Calculated properties

r²SCAN gives monoclinic La2NiCu2 (space group C2/m) a hyperbolic spectral bandwidth Δ(ħω) of 0.00 eV and an avg. Im ε_inter for λ from 800 to 2500 nm of 45.
r²SCAN gives Zr2AgN (space group Cmcm) a hyperbolic spectral bandwidth Δ(ħω) of 0.00 eV and an avg. Im ε_inter for λ from 800 to 2500 nm of 37.
r²SCAN predicts that Bi6SbO12 (space group R-3) has a hyperbolic spectral bandwidth Δ(ħω) of 0.00 eV and an avg. Im ε_inter for λ from 800 to 2500 nm of 1.7.
r²SCAN gives LaScAu4Zn2 (space group R-3m) a hyperbolic spectral bandwidth Δ(ħω) of 0.00 eV and an avg. Im ε_inter for λ from 800 to 2500 nm of 41.
r²SCAN predicts that monoclinic La3Zn7Ga4 (space group C2/m) has a hyperbolic spectral bandwidth Δ(ħω) of 0.00 eV and an avg. Im ε_inter for λ from 800 to 2500 nm of 46.
r²SCAN predicts that monoclinic Pt3Te2 (space group C2/c) has a hyperbolic spectral bandwidth Δ(ħω) of 0.00 eV and an avg. Im ε_inter for λ from 800 to 2500 nm of 45.
r2SCAN+rVV10 predicts that monoclinic Rb2Pb2PaS6 (space group C2/m) has a hyperbolic spectral bandwidth Δ(ħω) of 0.52 eV and an avg. Im ε_inter for λ from 800 to 2500 nm of 1.5.
r²SCAN gives tetragonal IrCuGa4 (space group I41/amd) a hyperbolic spectral bandwidth Δ(ħω) of 0.00 eV and an avg. Im ε_inter for λ from 800 to 2500 nm of 48.
r²SCAN gives orthorhombic LaAgZn2 (space group Cmcm) a hyperbolic spectral bandwidth Δ(ħω) of 0.00 eV and an avg. Im ε_inter for λ from 800 to 2500 nm of 44.
r²SCAN gives monoclinic Ni8GaB2 (space group C2/m) a hyperbolic spectral bandwidth Δ(ħω) of 0.00 eV and an avg. Im ε_inter for λ from 800 to 2500 nm of 52.
r²SCAN predicts that tetragonal Sc4MgRh5 (space group P4/mmm) has a hyperbolic spectral bandwidth Δ(ħω) of 0.00 eV and an avg. Im ε_inter for λ from 800 to 2500 nm of 43.
r²SCAN gives CaY2Ni4Al2 (space group C2/m) a hyperbolic spectral bandwidth Δ(ħω) of 0.00 eV and an avg. Im ε_inter for λ from 800 to 2500 nm of 38.
r2SCAN+rVV10 predicts that Ba4AuGa (space group P4/mmm) has a hyperbolic spectral bandwidth Δ(ħω) of 0.00 eV and an avg. Im ε_inter for λ from 800 to 2500 nm of 26.
r2SCAN+rVV10 gives tetragonal Ba2Rh3PdBi4 (space group P-4m2) a hyperbolic spectral bandwidth Δ(ħω) of 0.00 eV and an avg. Im ε_inter for λ from 800 to 2500 nm of 33.
r²SCAN gives tetragonal Ni9Zn2Sn (space group P4/mmm) a hyperbolic spectral bandwidth Δ(ħω) of 0.00 eV and an avg. Im ε_inter for λ from 800 to 2500 nm of 57.
r²SCAN gives monoclinic La3Rh2Zn4 (space group C2/m) a hyperbolic spectral bandwidth Δ(ħω) of 0.00 eV and an avg. Im ε_inter for λ from 800 to 2500 nm of 45.
r²SCAN gives Mg3ZrIr4 (space group P4/mmm) a hyperbolic spectral bandwidth Δ(ħω) of 0.00 eV and an avg. Im ε_inter for λ from 800 to 2500 nm of 19.
r²SCAN gives tetragonal La2IrPdC (space group P4/mmm) a hyperbolic spectral bandwidth Δ(ħω) of 0.00 eV and an avg. Im ε_inter for λ from 800 to 2500 nm of 14.
r²SCAN predicts that orthorhombic Sc2Cu2Ga3 (space group Cmcm) has a hyperbolic spectral bandwidth Δ(ħω) of 0.00 eV and an avg. Im ε_inter for λ from 800 to 2500 nm of 36.
r²SCAN predicts that tetragonal InGa2Sn2 (space group P4/mbm) has a hyperbolic spectral bandwidth Δ(ħω) of 0.00 eV and an avg. Im ε_inter for λ from 800 to 2500 nm of 90.
r²SCAN gives orthorhombic Ba3Au4 (space group Cmcm) a hyperbolic spectral bandwidth Δ(ħω) of 0.00 eV and an avg. Im ε_inter for λ from 800 to 2500 nm of 24.
r²SCAN predicts that orthorhombic CuHfSnS4 (space group Imma) has a hyperbolic spectral bandwidth Δ(ħω) of 0.09 eV and an avg. Im ε_inter for λ from 800 to 2500 nm of 2.3.
r²SCAN predicts that monoclinic CaAg2Ga4 (space group C2/m) has a hyperbolic spectral bandwidth Δ(ħω) of 0.00 eV and an avg. Im ε_inter for λ from 800 to 2500 nm of 46.
r²SCAN predicts that trigonal InNb6S8 (space group P-3) has a hyperbolic spectral bandwidth Δ(ħω) of 0.55 eV and an avg. Im ε_inter for λ from 800 to 2500 nm of 7.3.
r²SCAN predicts that Ca10Pt7Si3 (space group P63/mcm) has a hyperbolic spectral bandwidth Δ(ħω) of 0.00 eV and an avg. Im ε_inter for λ from 800 to 2500 nm of 35.
r²SCAN gives trigonal Cu10ZnAl6 (space group P-31m) a hyperbolic spectral bandwidth Δ(ħω) of 0.00 eV and an avg. Im ε_inter for λ from 800 to 2500 nm of 38.
r²SCAN gives Cu4Zn3Al (space group I4/mmm) a hyperbolic spectral bandwidth Δ(ħω) of 0.00 eV and an avg. Im ε_inter for λ from 800 to 2500 nm of 4.6.
r²SCAN gives orthorhombic MgPt4 (space group Imma) a hyperbolic spectral bandwidth Δ(ħω) of 0.00 eV and an avg. Im ε_inter for λ from 800 to 2500 nm of 58.
r²SCAN predicts that monoclinic La3PdZn (space group C2/m) has a hyperbolic spectral bandwidth Δ(ħω) of 0.00 eV and an avg. Im ε_inter for λ from 800 to 2500 nm of 46.
r²SCAN gives SrRu2Ga2C (space group P4/mmm) a hyperbolic spectral bandwidth Δ(ħω) of 0.00 eV and an avg. Im ε_inter for λ from 800 to 2500 nm of 28.
r²SCAN predicts that orthorhombic Ca2Ag4In5 (space group Immm) has a hyperbolic spectral bandwidth Δ(ħω) of 0.00 eV and an avg. Im ε_inter for λ from 800 to 2500 nm of 45.
r²SCAN gives trigonal NiAgSn2 (space group P-3m1) a hyperbolic spectral bandwidth Δ(ħω) of 0.00 eV and an avg. Im ε_inter for λ from 800 to 2500 nm of 36.